Calculations on ThInPo (#62) with r2SCAN meta-GGA yield a cell volume per atom of 31.7 Å3/atom. With r2SCAN meta-GGA, we obtain for Ra2ThO4 (Pbam) a crystallographic density Dx of 8.65 g/cc, an energy relative to the most stable decomposition products of 2 meV atom⁻¹ and a crystal binding energy relative to isolated atoms of 6.16 eV atom⁻¹. Calculations on Fe2P-type Pd2Ge with r2SCAN meta-GGA yield a cell volume per atom of 15.1 Å3/atom. Calculations on GdMg2Ni9 (#166) with r2SCAN meta-GGA yield a formation energy from the elements of -0.22 eV atom⁻¹. Calculations on WSe2: monolayer WSe2 with 2 O added and 1 Se removed, structure 367d80 with PBEsol yield an energy change from the start of 2.07 eV. With r2SCAN meta-GGA, we obtain for Ba2Sc2Cu7 (#164) a cell volume per atom of 25.0 Å3/atom. With HSE (25% exact exchange, 33% in cubic BN) defect energies in mass action, we obtain for synthetic diamond (C) grown at 1700 °C and containing boron impurities at 10^20.38 per cm³ (remark: an upper limit) a log₁₀ of the concentration of compensating charges in cm⁻³ of 12. With r2SCAN+rVV10, we obtain for LiLaTe2 (#141) a net spin moment of 0.00 μB per atom. Calculations on LiTa3N4 (#221) with r2SCAN meta-GGA yield a net spin moment of 0.00 μB per atom. Calculations on Ta Σ5(210) with two N with PBE yield a segregation energy E_seg of -0.486 eV per solute and a grain-boundary embrittlement energy E_emb of -0.451 eV per solute. With r2SCAN meta-GGA, we obtain for Rh4As2P3Te3 (R3) a crystallographic density Dx of 7.83 g/cc, an energy relative to the most stable decomposition products of 72 meV atom⁻¹, a crystal binding energy relative to isolated atoms of 4.25 eV atom⁻¹ and an electronic density of states at the Fermi level N(EF) of 0.37 per eV per atom. With DFT (PBE), we obtain for LaNiAs (#187) a formation energy from the elements of -1.06 eV atom⁻¹. Calculations on Cs2SnO2 (#2) with r2SCAN+rVV10 yield a net spin moment of 0.00 μB per atom. With B3LYP-D3(BJ), we obtain for SiMe(N1CCC1)3, 120 °C a transition-state energy on oxide of -0.01 eV and an energy of reaction on the oxide of -0.75 eV. With an estimate of Eu²⁺'s light (r2SCAN+U ΔSCF and a learned potential's force constants), we obtain for SrBeF4 (#14) an est. emission FWHM (Eu²⁺, 300 K) of 269 meV. With r2SCAN meta-GGA, we obtain for BaAl3 (#141) a formation energy from the elements of -0.25 eV atom⁻¹.